gaseous Cu(dmap)⁻, doublet, anion of: (1-dimethylamino-2-propoxo)copper by ωB97X-D3(BJ) → Cu-O distance 1.951 Å, Cu-N distance 2.448 Å, N-Cu-O angle 80 degrees
gas-phase ligand exchange Cu(acac)2 + AlCl3 → Cu(acac)Cl + Al(acac)Cl2, acac: acetylacetonate by ωB97X-D3(BJ) → Cu-O distance (reacting bond in the first reactant) 1.92 Å, Cu-O Mayer bond order (reacting bond in the first reactant) 1.16, Hirshfeld charge on the Cu in the first reactant 0.65 e, Al-Cl distance (reacting bond in the second reactant) 2.07 Å, Al-Cl Mayer bond order (reacting bond in the second reactant) 1.27, Hirshfeld charge on the Al in the second reactant 0.54 e